Calculated properties

compound; space group; case; functional; result
La₂CrO₆; C2/c, monoclinic; -; r2SCAN; formation enthalpy -3.0 eV atom⁻¹
Ba₂Y₆Mg₇; I4/mmm, tetragonal; -; r2SCAN; cell volume per atom 31 A^3/atom
MgBe₂Cl₆; C2/c, monoclinic; -; r2SCAN; clamped-ion dielectric permittivity ε(∞) 2.91
HfZr₂B₄Cl₂; P3̄m1, trigonal; wavelength: 633, thickness: 10; r2SCAN, for the best-conducting or the mean polarisation; lowest plasmon energy (best-conducting or mean polarization) 22.52 eV